Within r2SCAN meta-GGA, amorphous Fe72B15W13 (remark: a learned potential made the glass; the density missed its lab check) is found to have a Young's modulus of 160.564 GPa, a mean coordination by solid-angle shells of 12.285 and a mean bond length by solid-angle shells of 2.54 Å.
Within r2SCAN meta-GGA, amorphous Cu52Mo48 (remark: a learned potential made the glass) is found to have a Young's modulus of 106.157 GPa.
Within r2SCAN meta-GGA, amorphous Zr73Al27 (remark: a learned potential made the glass) is found to have a Young's modulus of 83.295 GPa.
amorphous MoHf alloy (atomic ratio Mo:Hf = 78:22) was studied in r2SCAN meta-GGA (remark: a learned potential made the glass), where its Young's modulus equals 113.226 GPa.
amorphous W53Y47 was studied in r2SCAN meta-GGA (remark: a learned potential made the glass; the density missed its lab check), where its Young's modulus equals 60.785 GPa.
amorphous W45Al25Hf15Si15 was studied in r2SCAN meta-GGA (remark: a learned potential made the glass; the density missed its lab check), where its Young's modulus equals 155.882 GPa, its mean coordination by solid-angle shells equals 12.173 and its mean bond length by solid-angle shells equals 2.848 Å.
Within r2SCAN meta-GGA, a-FeSiP (atomic ratio Fe:Si:P = 59:18:23) (remark: a learned potential made the glass) is found to have a Young's modulus of 146.200 GPa.
Within r2SCAN meta-GGA, amorphous NiZrCu alloy (atomic ratio Ni:Zr:Cu = 59:34:7) (remark: a learned potential made the glass; the density missed its lab check) is found to have a Young's modulus of 91.097 GPa, a mean coordination by solid-angle shells of 11.883 and a mean bond length by solid-angle shells of 2.761 Å.
Within r2SCAN meta-GGA, amorphous CuWB alloy (atomic ratio Cu:W:B = 60:18:22) (remark: a learned potential made the glass; the density missed its lab check) is found to have a Young's modulus of 124.857 GPa, a mean coordination by solid-angle shells of 11.660 and a mean bond length by solid-angle shells of 2.506 Å.
amorphous Zr62Si38 was studied in r2SCAN meta-GGA (remark: a learned potential made the glass), where its Young's modulus equals 119.176 GPa.
amorphous FeSiB alloy (atomic ratio Fe:Si:B = 77:6:17) was studied in r2SCAN meta-GGA (remark: a learned potential made the glass), where its Young's modulus equals 151.655 GPa.
Within r2SCAN meta-GGA, a-TaNbBN (atomic ratio Ta:Nb:B:N = 62:6:26:6) (remark: a learned potential made the glass) is found to have a Young's modulus of 215.570 GPa.